Calculated properties

When BaTaNbO6 in Cm is calculated with HSE06 hybrid DFT (remark: doubtful: it includes the strain energy of another functional's geometry), the energy of mixing from BaTa2O6 and BaNb2O6 in the C2/m structure is -0.163 meV/atom.